DFT results

Compound	Space group	Case	Functional	Trap level E<sub>t</sub> − E<sub>v</sub> (+2/+1) [eV]	Trap depth E<sub>c</sub> − E<sub>t</sub> (+2/+1) [eV]	Trap level E<sub>t</sub> − E<sub>v</sub> (+1/0) [eV]	Trap depth E<sub>c</sub> − E<sub>t</sub> (+1/0) [eV]
ordered ZnSe<sub>0.75</sub>S<sub>0.25</sub>	P-43m	native selenium interstitial (Se<sub>i</sub>)	r²SCAN with HSE06 band edges	0.06	2.52	0.57	2.01